DFT results

* magnesium dihydride (Imma, #74), relaxed from C2/m: DFT (PBEsol) relative energy (rutile phase = 0) 129.2 meV per atom